Calculated properties

We ran B2GP-PLYP-D3(BJ)//ωB97X-D3(BJ) on the gas-phase dissociative ionization e⁻ + Cu(OH)(Me-amd) → Cu(Me-amd)⁺ + OH + 2 e⁻ (Me-amd: N,N'-dimethylacetamidinato) (remark: not checked against measurements) and found that its thermochemical threshold energy at 0 K is 9.54 eV.
When the gas-phase dissociative ionization e⁻ + AlMe2Cl → AlMe2 + Cl⁺ + 2 e⁻ is calculated with r2SCAN-D4//ωB97X-D3(BJ) (remark: not checked against measurements), the thermochemical threshold energy at 0 K is 18.23 eV.
When the gas-phase dissociative electron attachment e⁻ + AsMe2Ph → AsMe2 + Ph⁻ is calculated with B2GP-PLYP-D3(BJ)//ωB97X-D3(BJ) (remark: not checked against measurements), the thermochemical threshold energy at 0 K is 2.21 eV.
We ran PBE0-D3(BJ)//ωB97X-D3(BJ) on the AlCl₂⁺ + NCO⁻ channel in the electron-impact ion-pair dissociation of gas-phase AlCl₂(NCO) (remark: not checked against measurements) and found that its thermochemical threshold energy at 0 K is 9.55 eV.
We ran r2SCAN-D4//ωB97X-D3(BJ) on the dissociative attachment of a free electron to VH₃ (gas phase, products VH₂⁻ and H) (remark: not checked against measurements) and found that its thermochemical threshold energy at 0 K is 1.55 eV.
When the gas-phase dissociative electron attachment e⁻ + GeCl4(PMe3) → GeCl4⁻ + PMe3 is calculated with PBE0-D3(BJ)//ωB97X-D3(BJ) (remark: not checked against measurements), the thermochemical threshold energy at 0 K is -1.45 eV.
When the gas-phase dissociative ionization e⁻ + Ni(MeCp)F → NiF⁺ + MeCp + 2 e⁻ is calculated with B2GP-PLYP-D3(BJ)//ωB97X-D3(BJ) (remark: not checked against measurements), the thermochemical threshold energy at 0 K is 12.72 eV.
We ran PBE0-D3(BJ)//ωB97X-D3(BJ) on the gas-phase dissociative ionization e⁻ + GaMe3(PH3) → GaMe2(PH3)⁺ + CH3 + 2 e⁻ (remark: not checked against measurements) and found that its thermochemical threshold energy at 0 K is 8.32 eV.
When the gas-phase dissociative ionization e⁻ + Mo(EtCp)(CO)2(NO) → Mo(EtCp)(CO)(NO)⁺ + CO + 2 e⁻ is calculated with ωB97M-V//ωB97X-D3(BJ) (remark: not checked against measurements; far from the other functionals; the double hybrid and the other functionals disagree), the thermochemical threshold energy at 0 K is 8.67 eV.
When the gas-phase dissociative ionization e⁻ + MoCl2(NCMe) → MoCl(NCMe) + Cl⁺ + 2 e⁻ (NCMe: acetonitrile) is calculated with CCSD(T)//ωB97X-D3(BJ) (remark: not checked against measurements; a large triples correction; a ground state's spin is unsure), the thermochemical threshold energy at 0 K is 17.12 eV.
When the gas-phase dissociative ionization e⁻ + SiMe2 → SiMe + CH3⁺ + 2 e⁻ is calculated with ωB97M-V//ωB97X-D3(BJ) (remark: not checked against measurements), the thermochemical threshold energy at 0 K is 12.96 eV.
When the gas-phase dissociative electron attachment e⁻ + SiMeI → SiI + CH3⁻ is calculated with PBE0-D3(BJ)//ωB97X-D3(BJ) (remark: not checked against measurements), the thermochemical threshold energy at 0 K is 3.01 eV.